## low-density a-InGaZnO4 model with ρ = 4.75 g·cm⁻³, O atom (bonded to 2 In and 2 Ga; 3.50 Å from the defect) at an O vacancy (charge +2; the missing O was bonded to 3 In; nearest metals In at 2.3 Å, In at 2.5 Å, In at 2.7 Å, Ga at 3.2 Å and Ga at 3.6 Å)
HSE06 on r²SCAN geometries results
remark: such values missed their lab check; a learned potential made the glass
quadrupole coupling C_Q of ¹⁷O: 3.25 MHz